{"compound": "rhombohedral Sb4Te3", "space_group": "R-3m", "system": "vanadium atom occupying an antimony lattice site (6-fold site), 1 in every 16 substituted", "method": "r²SCAN", "remark": "doubtful: the moment doesn't fit the electron count, so bands are partly filled on this k-mesh", "net spin moment of the cell [μB]": 2.663, "largest spin moment on one atom [μB]": 2.495}
{"compound": "Sc3In2Al3N8", "space_group": "R3m", "system": "Zr substituting for Sc (site 3 of 3), 16.7% Zr", "method": "r²SCAN+D3(BJ)", "remark": "doubtful", "net spin moment of the cell [μB]": 0.258, "largest spin moment on one atom [μB]": 0.078}
{"compound": "orthorhombic strontium tin oxide (Sr3Sn2O7)", "space_group": "Cmcm", "system": "indium atom occupying a strontium lattice site (5-fold site), 1 in every 6 substituted", "method": "r²SCAN", "remark": "doubtful", "net spin moment of the cell [μB]": 0.375, "largest spin moment on one atom [μB]": 0.127}
{"compound": "pyrochlore-type Sc2Si2O7", "system": "cadmium atom occupying a scandium lattice site, 1 in every 8 substituted", "method": "r²SCAN", "net spin moment of the cell [μB]": 0.999, "largest spin moment on one atom [μB]": 0.091}